{"compound": "clean NiSi(010) surface (indexed in Pnma with b as the shortest axis)", "system": "surface Ni atom (bonded to 6 Si, and to Hf of the adsorbate; 1.4 Å below the adsorbate-free surface's top heavy atom; one of 2 alike) beside intact adsorbed HfI4, coverage = 0.89/nm2", "method": "PBEsol ΔSCF on r2SCAN+rVV10 geometries", "remark": "its lab check passed, but had no case like this; the thin slab distorts; the surface is metastable, as it has a lower form; partly dissociated, with a bond stretched by over 18%; at best metastable, as a reacted form is lower", "XPS chemical shift of Ni 2p3/2 from the substrate component [eV]": -0.39}